1. tetragonal GaIn3Sc4Sr4 (No. 107), ε_[110] = -1%, uniaxial: HISS volume per atom 31.5 Å³ per atom
2. Ti2LiAl3 (Cmmm), on the lattice of Ti2ZnAl3: GGA-PBEsol total EPC strength λ 0.198, electronic MFP λ_e (T = 300 K) 8.794 nm
3. orthorhombic Rh6AlHf2Sc3 (No. 71): r2SCAN meta-GGA (remark: without LO-TO splitting) ω_max(Γ) 287 cm^-1
4. tetragonal CoFe2 (No. 139), at a pressure of 12 GPa: OFR2 calculated VBM–CBM gap 0.00 eV
5. orthorhombic Hf3CN2 (No. 71): GGA-PBEsol min. optical phonon freq. at Γ (imag. as negative) 136.7 cm^-1, total EPC strength λ 0.502, electronic MFP λ_e (T = 300 K) 8.587 nm
6. monoclinic ZrHfLa2O7 (No. 8), at a pressure of 5 GPa: GGA-PBEsol static dielectric constant κ 27.5
7. hexagonal AuSc3Y3Si2 (No. 189): GGA-PBEsol formation energy -0.65 eV/atom
8. monoclinic zinc metavanadate (No. 5), (100) in-plane biaxial strain of -0.75%: GGA-PBEsol (remark: doubtful) lattice parameter a 9.779 angstrom, c-axis length 6.686 angstrom, mass density 3.771 g/cc, d_max from O to its first coordination shell 1.985 angstrom, strain along the (100) plane normal -1.580 %
9. rhombohedral Zn3Ba2 (No. 166), same cell size and shape as Ba2Au3: DFT-LDA N(E) within ~0.2 eV of E_F 1.007 states/eV per atom
10. tetragonal Ag3Ni2Rh (No. 123): PBEsol+SOC net spin moment 0.22 μB/atom
11. Rb2LiBi (Cmcm), +1% biaxial strain in the (001) plane: PET-OMat-S (machine-learned potential) volume per atom 43.2 Å³ per atom
12. tetragonal Al3P2As (No. 119): GGA-PBEsol bulk modulus B_0 82 GPa
13. orthorhombic Ir2NbZr2 (No. 71): PET-OMat-S (machine-learned potential) min. optical phonon freq. at Γ (imag. as negative) 73.06 cm^-1
14. MgC2 (P42/mnm), +1% biaxial strain in the (001) plane, other dimensions held: DFT-LDA energy relative to the unstrained structure 1.692 meV atom⁻¹, mean biaxial stress (tension positive) 2.591 GPa
15. tetragonal HfZnCu2S4 (No. 121), (001) in-plane biaxial strain of +1.6%: r2SCAN meta-GGA min. optical phonon freq. at Γ (imag. as negative) 67.07 cm^-1, mean clamped-ion dielectric constant 7.446, orientationally averaged refractive index in the long-wavelength limit 2.729
16. RaBaSrSe3 (C2/m): HSE06 hybrid DFT formation energy -2.21 eV/atom